Computed values

With HSEsol, we obtain for Mo substituting for Zr (site 3 of 7) in Zr7TaC4N4 [Pm] (1 in 21) a density of electronic states g(E) within roughly 0.4 eV on either side of the Fermi level of 0.231 states/eV per atom.
With HSE06, we obtain for the (11-20) surface of Zn4SSe2Te [R3m] (6.0 Å film) a computed minimum direct band gap of 2.858 eV.
With r²SCAN, we obtain for CsRbPuO₂Br₄ [#8] a highest spin moment of any atom of 2.315 μ_B.
Calculations on the (110) surface of Al₂NP [#26] (15.1 Å thin film) with HSE06 yield an electron affinity (EA) of 3.48 eV.
Calculations on the (101̄0) surface of CdSnCl₆ [#148] (9.0 Å thin film) with HSE06 yield an electron affinity (EA) of 5.61 eV.
With HSE06, we obtain for the point defect Zn_{Al} (site 1 of 2) in InAl₃As₂Sb₂ [#35] (1/12 substitution) a computed largest spacing between adjacent energy levels near the Fermi level of 1.074 eV and a computed energy gap between occupied and unoccupied states of 0.000 eV.
Calculations on RuWO5 [Amm2] with PET-MAD-S 1.6 (machine-learned potential) yield an incompressibility of 196 GPa.
With r2SCAN+D3(BJ), we obtain for the point defect Ti_{Nb} in NbSe₂Cl₂ [#2] (1/6 substitution) a lattice constant a of 6.339 Å, a lattice constant b of 6.562 Å, a c-axis length of 7.222 Å, a mean distance between the dopant and its 9 nearest neighbours of 2.655 Å and a ΔV/V (per-atom volumes) of -0.358 %.